With RPBE//rev-vdW-DF2, we obtain for the reaction CHCHCCH(O)CH2CH2CCH* + O* → CHCHCCH(O)CH2CH2CC* + OH* on Rh(100) an activation barrier with respect to the separately adsorbed reactants of 1.14 eV.
Calculations on *NH2 + *O → *NH + *OH on Ir(100) with RPBE//rev-vdW-DF2 (remark: a lower minimum lies just before the saddle) yield an activation barrier with respect to the separately adsorbed reactants of 0.36 eV.
Calculations on the reaction RuCl2(CO)3* + O* → RuCl2(CO)2* + CO2* on Ru(0001) precovered with 10.1 O per nm² (1.59 nm² cell) with RPBE//rev-vdW-DF2 (remark: the barrier may be too high, as the path starts above the reactants' lowest state; the barrier may be too low, as DFT didn't follow the whole path; a lower path may have been missed; DFT didn't follow the whole path) yield an activation barrier with respect to the separately adsorbed reactants of 2.08 eV.